When the sphalerite ZnSe (1 1 0) surface (t_film = 12.0 Å) is calculated with HSE06@PBE, the calculated minimum direct band gap is 2.743 eV. As measured, ZnSe (F-43m) has a band gap of 2.7 eV (p-type).
We ran DFT-LDA on Cd2MgZn7Te10 (Pm) (remark: doubtful: it includes the strain energy of another functional's geometry) and found that its ΔE_f is -0.4 eV per atom.